Simulation summary

[BEEF-vdW, on RPBE's structures] Ag2InTe3 (space group Imm2), (101) surface, slab: large: adsorption energy of COOH by BEEF-vdW = 0.03 eV
[r2SCAN+rVV10] F₇GaNi (space group P2₁/c): bulk modulus = 39 GPa
[r2SCAN] CoIrNi₂OsPt₃Rh₂ (space group P4mm): density = 16.59 g/cm³, cohesive energy = 5.79 eV/atom, states at Fermi level = 0.883 per eV per atom
[r2SCAN] Al₁₂CaCo₁₀Li₆Na (space group P4mm): shear modulus = 24 GPa, Young's modulus = 61 GPa
[r2SCAN] AcOF (space group R-3m): volume = 17.8 Å³/atom
[the study of doping limits (r2SCAN, against HSE06's band edges)] BiO₄Pa (space group I4₁/amd): p-type doping limit above the valence-band top = 1.21 eV, n-type doping limit below the conduction-band bottom = 1.16 eV
[r2SCAN] Pb2Gd2O7 (space group Fd-3m): density = 9.00 g/cm³, energy above competing phases = -65 meV/atom, cohesive energy = 5.33 eV/atom
[an estimate of Ce³⁺'s light (r2SCAN+U ΔSCF and a learned potential's force constants)] ordered LiBaSr₀.₅Ca₀.₅SiN₃ (space group C2/c): estimated Stokes shift of Ce³⁺ = 0.67 eV, estimated width of each of Ce³⁺'s two emission bands at 300 K = 338 meV
[r2SCAN] Cl₄Ge₂MgSe (space group P3m1): density = 3.09 g/cm³, energy above competing phases = 72 meV/atom, cohesive energy = 3.29 eV/atom
[r2SCAN] Mg3ZnN (space group Pm-3m): energy of formation = -0.38 eV/atom
[r2SCAN] Cu₂TiZn (space group Fm-3m): volume = 13.1 Å³/atom
[r2SCAN] Mg₂S₂SeZn (space group Cmc2₁), (110) slab: surface energy = 0.50 J/m2
[PBEsol] YRu5Al7 (space group Imm2), (110) surface: surface energy = 2.02 J/m2
[r2SCAN] Ag7V8O24 (space group C2) (remark: the magnetic order is undecided): largest atomic moment = 0.17 μB, magnetisation = 0.02 T, size of the spin polarisation at Fermi level = 94 %, lead of parallel spins over the best other order = 1 meV per magnetic atom
[r2SCAN] Rb₃S₃₂Ta₃W₁₃ (space group P-6): volume = 24.6 Å³/atom
[r2SCAN] Na2Li2Sr2CaSi2N6 (space group P1): bulk modulus = 75 GPa